DFT results

Q: What does DFT (r2SCAN) give for an interstitial N2 molecule in amorphous InGaZnO4 (charge 0, as an N2 molecule, with N bonded to Zn at 2.20 Å, and N bonded to In at 2.60 Å) (remark: a learned potential made the glass)?
A: The d(N–N) is 1.095 Å, the ω_max of the defect (harmonic, host fixed) is 2370 cm-1 and the ⟨q_Bader⟩ of those N atoms is -0.06 e.

Task: estimate the ωB97M-V//r2SCAN+rVV10 with a CCSD(T) cluster correction result for the etch step (*O)SiF3 + HF(g) → *OH + SiF4(g) (HF breaking the last Si-O back bond, with a neighbouring group of the surface as the proton's relay; once the site has reacted with 2 HF) on hydroxylated α-cristobalite SiO2(101) with 4.9 single silanols per nm² (cell area 1.63 nm²) (remark: not checked against measurements).
Answer: energy of adsorption before the reaction step (negative if bound) -0.62 eV, reaction energy at infinite separation of both reactants and products -0.10 eV, reaction energy from the separated reactants to the adsorbed products, before desorption -0.42 eV and desorption energy (E_des) of the gas-phase product 0.32 eV

Task: estimate the PBEsol on HSE06 geometries result for Ni on Si's site in diamond cubic Si (Fd-3m) (charge +1, spin 1/2, about C3v symmetry, nucleus: Si with 4 Si at 2.36 Å, 7.64 Å from the atom with the most spin, mean of 3 alike) (remark: sensitive to the k-mesh; the isotropic part lacks core polarization).
Answer: isotropic ²⁹Si hyperfine parameter A_iso -3.83 MHz and b(²⁹Si) (A∥ = a + 2b) -1.35 MHz

Q: What does RPBE//rev-vdW-DF2 give for cyclo[C(C(CH2)2)CH(O)CHC(C)CHCH]* → cyclo[C(C(CH)(CH2))CH(O)CHC(C)CHCH]* + H* on Ru(0001) (remark: not checked against measurements)?
A: The ΔE of reaction with adsorbates at infinite separation is 0.30 eV.

Q: What does HSE06 + one-dimensional multiphonon theory give for the As_O defect in monoclinic hafnium dioxide (No. 14) (O sublattice position coordinated by 3 Hf atoms, mean separation 2.08 Å, total spin magnetization 1 μB (charge state 0), 0 μB (charge state -1)) (remark: one charge is never the lowest (negative U); such values missed their lab check badly, and real capture can be far faster)?
A: The electron capture cross section by direct multiphonon emission at 300 K for the defect in charge state 0 is 1.6e-19 cm², the electron capture cross section by direct multiphonon emission at 150 K for the defect in charge state 0 is 3.2e-20 cm², the electron capture cross section by direct multiphonon emission at 450 K for the defect in charge state 0 is 8.1e-19 cm², the nonradiative electron capture coefficient at 300 K, direct multiphonon emission, for a center initially in charge state 0 is 1.5e-12 cm³/s and the activation energy of the electron capture cross-section near 300 K, charge state 0 is 0.09 eV.

Q: What does transition-state theory on optB88-vdW//r2SCAN+rVV10 give for the reaction C4H10N* → C4H9* + HN* at a full inhibitor layer of butylamine (bound by BuNH2 → C4H10N* + ½ H2; 5.9 per nm²) on clean (110) facet of Mo (supercell area of 1.54 nm²) (remark: r2SCAN+rVV10 missed its lab check on layers' densities and losses; the loss may only thin the layer; the product can fall back, so it assumes a further step that takes 1 s; the products may lie far above their lowest places; with estimated vibrations)?
A: The log10 of the site-normalised net rate (s⁻¹) at 150 °C, parallel reactions not considered is -1.3, the log10 of the site-normalised net rate (s⁻¹) at 250 °C, parallel reactions not considered is 1.4, the log10 of the site-normalised net rate (s⁻¹) at 350 °C, parallel reactions not considered is 1.7 and the log10 of the site-normalised net rate (s⁻¹) at 450 °C, parallel reactions not considered is 1.5.